First-principles data

HSE06 hybrid DFT predicts that a Ge vacancy near the interface of HfO₂/SiO₂ on Si₀.₇₅Ge₀.₂₅(001) pseudomorphically strained to Si (1.7 Å into the Si0.75Ge0.25 from interface 4, the lower (001) face of Si0.75Ge0.25 against SiO2, at a site bonded to 4 Si) (remark: one site in one model; the defect moves or rebonds away from this site; this method missed its lab check) has an isotropic HFCC (29Si) of the atom with the largest spin population, charge state -1 of -847.1 MHz.

HSE06 hybrid DFT predicts that Zn on Si's site near the interface of pseudomorphic Si0.75Ge0.25 on Si(001) (2.0 Å into the Si from interface 1, at a site bonded to 4 Si) (remark: one site in one model; this method missed its lab check) has an isotropic HFCC (29Si) of the atom with the largest spin population, charge state -1 of -129.9 MHz.